Simulation summary

1. InGaS2 (space group R3m), (0001)-plane biaxial strain: -3%: r2SCAN+D3(BJ) strain-induced change in total energy 18.02 meV atom⁻¹, mean in-plane normal stress in the tension-positive convention -4.149 GPa
2. RbK2ReO4 (space group I-4), pressure: 15 GPa: HSE06 theoretical lowest direct bandgap 3.741 eV